## the second intermediate in the aqueous cleavage of the Ge-O bond of Ge(OH)3-OSi(OH)3 (a cluster model of SiGe's oxide) by HF, 3 further explicit waters, etchant at 1 mol/L, associative path; at this point: adduct
ωB97M-V/SMD//B3LYP-D4 results
Ge-O Wiberg bond order (bond to the leaving group): 0.36
IAO atomic charge at the Ge centre: 1.79 e
IAO-derived partial atomic charge on the O being displaced: -0.86 e
Wiberg bond order (WBO) of the new germanium–fluorine bond: 0.53

## intermediate in the aqueous cleavage of the Ge-O bond of GeH2(SiH3)-OH (a cluster model of SiGe) by acid hydrolysis with H3O⁺, 3 further explicit waters, etchant at 1 mol/L, associative path; at this point: adduct
ωB97M-V/SMD//B3LYP-D4 results
Ge-O Wiberg bond order (bond to the leaving group): 0.18
IAO atomic charge at the Ge centre: 0.62 e
IAO-derived partial atomic charge on the O being displaced: -0.73 e

## second activated complex formed when an aqueous OH⁻ ion cleaves the germanium–oxygen bond of the GeO2 model compound Ge(OH)3-OGe(OH)3, 3 further explicit waters, etchant at 1 mol/L, associative path; at this point: Ge-O breaks
ωB97M-V/SMD//B3LYP-D4 results
Ge-O Wiberg bond order (bond to the leaving group): 0.18
IAO atomic charge at the Ge centre: 1.73 e
IAO-derived partial atomic charge on the O being displaced: -1.00 e

## first transition state in the aqueous cleavage of the Ge-O bond of Ge(OH)3-OSi(OH)3 (a cluster model of SiGe's oxide) by H2O2 (keeping its O-O bond), 3 further explicit waters, etchant at 1 mol/L, associative path; at this point: Ge-O forms and H transfer
ωB97M-V/SMD//B3LYP-D4 results
Ge-O Wiberg bond order (bond to the leaving group): 0.65
IAO atomic charge at the Ge centre: 1.74 e
IAO-derived partial atomic charge on the O being displaced: -0.98 e
Wiberg bond order of the Ge–O bond being formed: 0.35

## third transition state in the aqueous cleavage of the Ge-O bond of Ge(OH)3-OSi(OH)3 (a cluster model of SiGe's oxide) by H3PO4, 3 further explicit waters, etchant at 1 mol/L, associative path; at this point: Ge-O breaks
ωB97M-V/SMD//B3LYP-D4 results
Ge-O Wiberg bond order (bond to the leaving group): 0.17
IAO atomic charge at the Ge centre: 1.78 e
IAO-derived partial atomic charge on the O being displaced: -0.88 e

## second transition state in the aqueous cleavage of the Ge-O bond of Ge(OH)3-OGe(OH)3 (a cluster model of GeO2) by two HF, 3 further explicit waters, etchant at 1 mol/L, its parts already together, associative path; at this point: H transfer
ωB97M-V/SMD//B3LYP-D4 results
Ge-O Wiberg bond order (bond to the leaving group): 0.46
IAO atomic charge at the Ge centre: 1.79 e
IAO-derived partial atomic charge on the O being displaced: -0.84 e

## second intermediate in the aqueous cleavage of the Ge-O bond of GeF3-OSiH3 (a cluster model of SiGe's oxide) by OH⁻, 3 further explicit waters, etchant at 1 mol/L, associative path; at this point: adduct
ωB97M-V/SMD//B3LYP-D4 results
Ge-O Wiberg bond order (bond to the leaving group): 0.60
IAO atomic charge at the Ge centre: 1.80 e
IAO-derived partial atomic charge on the O being displaced: -1.01 e

## the first intermediate in the aqueous cleavage of the Ge-O bond of Ge(OH)3-OGeH3 (a cluster model of GeO2) by H3PO4, 3 further explicit waters, etchant at 1 mol/L, associative path; at this point: adduct
ωB97M-V/SMD//B3LYP-D4 results
Ge-O Wiberg bond order (bond to the leaving group): 0.69
IAO atomic charge at the Ge centre: 1.73 e
IAO-derived partial atomic charge on the O being displaced: -0.90 e

## INT2 structure on the aqueous-phase pathway for Ge–O scission of GeCl2(OH)-OGeH3 (a molecular model of GeO2) by the OH⁻ anion, 3 further explicit waters, etchant at 1 mol/L, associative path; at this point: adduct
ωB97M-V/SMD//B3LYP-D4 results
Ge-O Wiberg bond order (bond to the leaving group): 0.64
IAO atomic charge at the Ge centre: 1.46 e
IAO-derived partial atomic charge on the O being displaced: -0.92 e

## the first transition state in the aqueous cleavage of the Ge-O bond of GeCl2(OH)-OGeH3 (a cluster model of GeO2) by F⁻, 3 further explicit waters, etchant at 1 mol/L, associative path; at this point: Ge-F forms
ωB97M-V/SMD//B3LYP-D4 results
Ge-O Wiberg bond order (bond to the leaving group): 0.81
IAO atomic charge at the Ge centre: 1.43 e
IAO-derived partial atomic charge on the O being displaced: -0.91 e
Wiberg bond order of the Ge–F bond being formed: 0.09

## the fifth transition state in the aqueous cleavage of the Ge-O bond of GeF3-OGe(OH)3 (a cluster model of GeO2) by HCl, 3 further explicit waters, etchant at 1 mol/L, its parts already together, associative path; at this point: Ge-O breaks
ωB97M-V/SMD//B3LYP-D4 results
Ge-O Wiberg bond order (bond to the leaving group): 0.07
IAO atomic charge at the Ge centre: 1.69 e
IAO-derived partial atomic charge on the O being displaced: -0.84 e

## second activated complex formed as HF acts with H3O⁺ to break the Ge–O bond of Ge(OH)3-OGe(OH)3 (a cluster mimicking GeO2) in aqueous solution, 3 further explicit waters, etchant at 1 mol/L, its parts already together, associative path; at this point: H transfer
ωB97M-V/SMD//B3LYP-D4 results
Ge-O Wiberg bond order (bond to the leaving group): 0.48
IAO atomic charge at the Ge centre: 1.78 e
IAO-derived partial atomic charge on the O being displaced: -0.86 e

## third transition state in the aqueous cleavage of the Ge-O bond of Ge(OH)F2-OGe(OH)3 (a cluster model of GeO2) by HF with H3O⁺, 3 further explicit waters, etchant at 1 mol/L, its parts already together, associative path; at this point: H transfer
ωB97M-V/SMD//B3LYP-D4 results
Ge-O Wiberg bond order (bond to the leaving group): 0.48
IAO atomic charge at the Ge centre: 1.83 e
IAO-derived partial atomic charge on the O being displaced: -0.83 e

## fourth intermediate in the aqueous cleavage of the Ge-O bond of Ge(OH)F2-OGe(OH)3 (a cluster model of GeO2) by H3PO4, 3 further explicit waters, etchant at 1 mol/L, associative path; at this point: adduct
ωB97M-V/SMD//B3LYP-D4 results
Ge-O Wiberg bond order (bond to the leaving group): 0.28
IAO atomic charge at the Ge centre: 1.78 e
IAO-derived partial atomic charge on the O being displaced: -0.78 e

## first transition state in the aqueous cleavage of the Ge-O bond of Ge(OH)2F-OSiH3 (a cluster model of SiGe's oxide) by water, 3 further explicit waters, in pure water, associative path; at this point: Ge-O forms
ωB97M-V/SMD//B3LYP-D4 results
Ge-O Wiberg bond order (bond to the leaving group): 0.76
IAO atomic charge at the Ge centre: 1.84 e
IAO-derived partial atomic charge on the O being displaced: -0.97 e
Wiberg bond order of the Ge–O bond being formed: 0.03

## third transition state in the aqueous cleavage of the Ge-O bond of Ge(GeH3)3-OH (a cluster model of germanium) by HF2⁻, 3 further explicit waters, etchant at 1 mol/L, associative path; at this point: Ge-O breaks and 2 H transfers
ωB97M-V/SMD//B3LYP-D4 results
Ge-O Wiberg bond order (bond to the leaving group): 0.38
IAO atomic charge at the Ge centre: 0.47 e
IAO-derived partial atomic charge on the O being displaced: -0.80 e

## first intermediate in the aqueous cleavage of the Ge-O bond of Ge(OH)3-OSi(OH)3 (a cluster model of SiGe's oxide) by acid hydrolysis with H3O⁺, 3 further explicit waters, etchant at 1 mol/L, associative path; at this point: adduct
ωB97M-V/SMD//B3LYP-D4 results
Ge-O Wiberg bond order (bond to the leaving group): 0.68
IAO atomic charge at the Ge centre: 1.76 e
IAO-derived partial atomic charge on the O being displaced: -0.98 e

## the second intermediate in the aqueous cleavage of the Ge-O bond of Ge(OH)3-OSiH3 (a cluster model of SiGe's oxide) by H2SO4, 3 further explicit waters, etchant at 1 mol/L, its parts already together, associative path; at this point: adduct
ωB97M-V/SMD//B3LYP-D4 results
Ge-O Wiberg bond order (bond to the leaving group): 0.41
IAO atomic charge at the Ge centre: 1.75 e
IAO-derived partial atomic charge on the O being displaced: -0.83 e

## second transition state in the aqueous cleavage of the Ge-O bond of GeF3-OSiH3 (a cluster model of SiGe's oxide) by water, 3 further explicit waters, in pure water, associative path; at this point: Ge-O forms
ωB97M-V/SMD//B3LYP-D4 results
Ge-O Wiberg bond order (bond to the leaving group): 0.73
IAO atomic charge at the Ge centre: 1.87 e
IAO-derived partial atomic charge on the O being displaced: -0.98 e
Wiberg bond order of the Ge–O bond being formed: 0.05

## first intermediate in the aqueous cleavage of the Ge-O bond of GeCl2(OH)-OGeH3 (a cluster model of GeO2) by water, 3 further explicit waters, in pure water, associative path; at this point: adduct
ωB97M-V/SMD//B3LYP-D4 results
Ge-O Wiberg bond order (bond to the leaving group): 0.74
IAO atomic charge at the Ge centre: 1.44 e
IAO-derived partial atomic charge on the O being displaced: -0.91 e

## the second transition state in the aqueous cleavage of the Ge-O bond of GeCl2(OH)-OGeH3 (a cluster model of GeO2) by acid hydrolysis with H3O⁺, 3 further explicit waters, etchant at 1 mol/L, associative path; at this point: H transfer
ωB97M-V/SMD//B3LYP-D4 results
Ge-O Wiberg bond order (bond to the leaving group): 0.62
IAO atomic charge at the Ge centre: 1.45 e
IAO-derived partial atomic charge on the O being displaced: -0.80 e

## first intermediate in the aqueous cleavage of the Ge-O bond of GeCl3-OGeH3 (a cluster model of GeO2) by acid hydrolysis with H3O⁺, 3 further explicit waters, etchant at 1 mol/L, associative path; at this point: adduct
ωB97M-V/SMD//B3LYP-D4 results
Ge-O Wiberg bond order (bond to the leaving group): 0.74
IAO atomic charge at the Ge centre: 1.26 e
IAO-derived partial atomic charge on the O being displaced: -0.87 e

## the third transition state in the aqueous cleavage of the Ge-O bond of GeCl(OH)2-OGeH3 (a cluster model of GeO2) by water, 3 further explicit waters, in pure water, associative path; at this point: H transfer
ωB97M-V/SMD//B3LYP-D4 results
Ge-O Wiberg bond order (bond to the leaving group): 0.56
IAO atomic charge at the Ge centre: 1.63 e
IAO-derived partial atomic charge on the O being displaced: -0.84 e

## the second transition state in the aqueous cleavage of the Ge-O bond of Ge(GeH3)3-OH (a cluster model of germanium) by F⁻, 3 further explicit waters, etchant at 1 mol/L, associative path; at this point: Ge-O breaks and H transfer
ωB97M-V/SMD//B3LYP-D4 results
Ge-O Wiberg bond order (bond to the leaving group): 0.28
IAO atomic charge at the Ge centre: 0.49 e
IAO-derived partial atomic charge on the O being displaced: -0.82 e